anatase-structured TiO$_{2}$–ZrO$_{2}$ ordered as a (001) superlattice, C2/c phase, 2/1 cation-layer periodicity, no external stress | r²SCAN+rVV10 (remark: not checked against measurements) | O character of the VBM: 0.97 | CBM Ti fraction: 0.92 | CBM O fraction: 0.07
anatase TiO$_{2}$ with 1 Ti replaced by Zn plus 1 Zn interstitial per 16 f.u., lowest-energy ordering found, stress-free Pmm2 structure | r²SCAN+rVV10 (remark: not checked against measurements; functionals give different space groups) | O character of the VBM: 0.77 | Zn character of the VBM: 0.21 | CBM Ti fraction: 0.96
TiO$_{2}$ (anatase, 16 f.u.) with B on 1 of the Ti sites and 1 H in interstitial positions, most stable of the configurations tested, unstressed, P1 space group | r²SCAN+rVV10 (remark: not checked against measurements) | O character of the VBM: 0.96 | CBM Ti fraction: 0.97
perovskite cell of 8 BaZrO$_{3}$ units with co-substitution of 1 Ba by Na and 1 O by F, lowest-total-energy arrangement found, relaxed lattice and positions, Amm2 | r²SCAN+rVV10 (remark: not checked against measurements) | O character of the VBM: 0.99 | CBM Zr fraction: 0.89 | CBM Ba fraction: 0.06 | CBM O fraction: 0.05